DFT results

At the PW91 level, Sr3Cd (Fm-3m) shows a N(E) within ~0.2 eV of E$_{F}$ of 0.834 states/eV per atom and a mean Fermi velocity ⟨v$_{F}$⟩ of 3.071 10⁵ m/s.

At the DFT-LDA level, CeYCo4Si4 (C2/m) (+2% biaxial strain in the (001) plane, other dimensions held) (remark: doubtful) shows a N(E) within ~0.2 eV of E$_{F}$ of 0.936 states/eV per atom.

At the AM05 level, Fe2Pt2Ni3 (I4/mmm) shows a N(E) within ~0.2 eV of E$_{F}$ of 1.718 states/eV per atom, a spin polarization ratio near the Fermi energy of -9.88 % and a maximum local spin moment of 2.849 μ_B.

According to r2SCAN meta-GGA, ZrCuSiAs (P4/nmm, #129) (ε$_{biax}$ = +1% in the (001) plane) has a N(E) within ~0.2 eV of E$_{F}$ of 0.157 states/eV per atom, an E(ε) − E(0) of 2.394 meV atom⁻¹ and an avg. in-plane stress (+ = tension) of 2.440 GPa.

At the DFT (PBEsol) level, Cu$_{3}$Se$_{2}$ (Cmm2, #35) (ε$_{biax}$ = -1.2% in the (001) plane) shows a N(E) within ~0.2 eV of E$_{F}$ of 0.819 states/eV per atom.

According to DFT (PBEsol), LaFe$_{5}$ (P6/mmm, #191) has a N(E) within ~0.2 eV of E$_{F}$ of 1.193 states/eV per atom, a spin polarization ratio near the Fermi energy of -16.00 % and a maximum local spin moment of 2.054 μ_B.

At the PBE+D3(BJ) level, InNbS$_{4}$ (P-6m2, #187) shows a N(E) within ~0.2 eV of E$_{F}$ of 0.959 states/eV per atom.

At the PBEsol+SOC level, YZn$_{5}$ (P6/mmm, #191) shows a N(E) within ~0.2 eV of E$_{F}$ of 0.318 states/eV per atom.

At the DFT (PBE) level, ordered W$_{0.5}$Mo$_{0.5}$N (P-3m1, #164) (uniaxial [0001] strain of +1.5%, laterally clamped) shows a N(E) within ~0.2 eV of E$_{F}$ of 0.469 states/eV per atom, a mean Fermi velocity ⟨v$_{F}$⟩ of 7.074 10⁵ m/s and a σ (uniaxial, tension positive) of 11.28 GPa.

According to DFT (PBE), PtNi3GeSi3 (Pm) (+1.2% uniaxial strain along [010]) has a N(E) within ~0.2 eV of E$_{F}$ of 0.299 states/eV per atom.

According to DFT-LDA, Co$_{3}$PdTe$_{4}$ (P2/m, #10) (-3.6% biaxial strain parallel to (100), zero out-of-plane strain) (remark: doubtful) has a N(E) within ~0.2 eV of E$_{F}$ of 0.889 states/eV per atom.

According to AM05, ZrTiH2 (Pmmm) (+2% uniaxial strain along [010]) has a N(E) within ~0.2 eV of E$_{F}$ of 0.581 states/eV per atom, a mean Fermi velocity ⟨v$_{F}$⟩ of 2.859 10⁵ m/s, an E(ε) − E(0) of 1.994 meV atom⁻¹ and a σ (uniaxial, tension positive) of 2.599 GPa.

According to PBE+SOC, RuSi$_{2}$ (Fm-3m, #225) has a N(E) within ~0.2 eV of E$_{F}$ of 0.732 states/eV per atom and a mean Fermi velocity ⟨v$_{F}$⟩ of 5.626 10⁵ m/s.

According to DFT (PBE), Zr$_{3}$WRu$_{2}$Si$_{3}$ (Amm2, #38) (+1.5% biaxial strain parallel to (100), zero out-of-plane strain) has a N(E) within ~0.2 eV of E$_{F}$ of 0.387 states/eV per atom, an E(ε) − E(0) of 9.987 meV atom⁻¹ and an avg. in-plane stress (+ = tension) of 6.303 GPa.

According to PW91, RuZrTiN$_{3}$ (P3m1, #156) has a N(E) within ~0.2 eV of E$_{F}$ of 0.386 states/eV per atom.

At the DFT (PBEsol) level, a two-dimensional (2D) nanosheet of ZrPbS$_{2}$Se$_{2}$ shows a N(E) within ~0.2 eV of E$_{F}$ of 0.229 states/eV per atom.